monoclinic BAl₂As₂Sb in Cm, monoclinic by PBE -> average of the 4 shortest interatomic distances from the B site 2.230 Å
monoclinic InGaB₂N₄ in Pm, monoclinic by r2SCAN -> average of the 4 shortest interatomic distances from the B site 1.823 Å
monoclinic B₃SbP₂ in Cc, monoclinic by PBE -> average of the 4 shortest interatomic distances from the B site 2.077 Å
monoclinic InB₂AsBi₂ in Cm, monoclinic by r2SCAN -> average of the 4 shortest interatomic distances from the B site 2.299 Å